With HSE06+D3(BJ), we obtain for C2I4O2Pt2 (C2/c) (remark: doubtful) an effective mass of electrons of 1.68 mₑ.
Calculations on TiPtSi (P-62m) with r2SCAN+rVV10 yield an energy relative to the Pnma phase of 45.46 meV/atom.